We ran PBEsol+DMFT on a neutral vacancy on the Zn sublattice in Pd$_2$Au$_5$Zn (Pbam) (32 atoms per supercell) and found that its largest screened d-shell local moment in the paramagnetic phase is 0.008 μ_B and its largest instantaneous d-shell moment m$_{inst}$ is 0.599 μ_B.
When Ta$_2$Mo (P4/nmm) is calculated with PBEsol+DMFT, the largest screened d-shell local moment in the paramagnetic phase is 0.083 μ_B, the largest instantaneous d-shell moment m$_{inst}$ is 1.744 μ_B and the quasiparticle mass enhancement factor m*/m$_b$ is 1.023.
We ran PBEsol+DMFT on Nb$_2$CrPt$_9$ (P4/mmm) and found that its largest screened d-shell local moment in the paramagnetic phase is 4.219 μ_B and its largest instantaneous d-shell moment m$_{inst}$ is 4.322 μ_B.
When Ti$_2$ZnSn (I4/mmm) is calculated with PBEsol+DMFT, the largest screened d-shell local moment in the paramagnetic phase is 0.335 μ_B, the largest instantaneous d-shell moment m$_{inst}$ is 1.703 μ_B and the quasiparticle mass enhancement factor m*/m$_b$ is 1.368.
When the (110) surface of Z-phase NbCrN (6.4 Å slab) is calculated with PBEsol+DMFT, the largest screened d-shell local moment in the paramagnetic phase is 0.515 μ_B, the largest instantaneous d-shell moment m$_{inst}$ is 2.160 μ_B and the quasiparticle mass enhancement factor m*/m$_b$ is 1.389.
When the (0001) surface of Pd2Sn4Sb (R-3m) (9.5 Å film) is calculated with PBEsol+DMFT, the largest screened d-shell local moment in the paramagnetic phase is 0.003 μ_B, the largest instantaneous d-shell moment m$_{inst}$ is 0.701 μ_B and the quasiparticle mass enhancement factor m*/m$_b$ is 1.004.
When Mn7As4 (P-6m2) is calculated with PBEsol+DMFT, the largest screened d-shell local moment in the paramagnetic phase is 3.892 μ_B and the largest instantaneous d-shell moment m$_{inst}$ is 3.986 μ_B.
When a neutral vacancy on the O sublattice (next to 1 Co and 1 Te) in Ba$_2$La$_2$CoTe$_2$O$_{12}$ (R$\bar{3}$) (38 atoms per supercell) is calculated with PBEsol+DMFT, the largest screened d-shell local moment in the paramagnetic phase is 2.844 μ_B and the largest instantaneous d-shell moment m$_{inst}$ is 2.876 μ_B.
When Ti on the Sn site (site 2 of 4) in HfSn$_4$S$_2$Se$_8$ (P3m1) (1 of 12 replaced) is calculated with PBEsol+DMFT, the largest screened d-shell local moment in the paramagnetic phase is 0.000 μ_B and the largest instantaneous d-shell moment m$_{inst}$ is 1.372 μ_B.
We ran PBEsol+DMFT on Mn substituting for Fe in FePtNi2 (P4/mmm) (1 in 8) and found that its largest screened d-shell local moment in the paramagnetic phase is 3.730 μ_B and its largest instantaneous d-shell moment m$_{inst}$ is 3.861 μ_B.
We ran PBEsol+DMFT on VGaO$_3$ (P6$_3$/mmc) and found that its largest screened d-shell local moment in the paramagnetic phase is 1.968 μ_B and its largest instantaneous d-shell moment m$_{inst}$ is 2.140 μ_B.
We ran PBEsol+DMFT on Ru substituting for Ir in Ir3In7 (Im-3m) (1 in 12) and found that its largest screened d-shell local moment in the paramagnetic phase is 0.220 μ_B and its largest instantaneous d-shell moment m$_{inst}$ is 1.480 μ_B.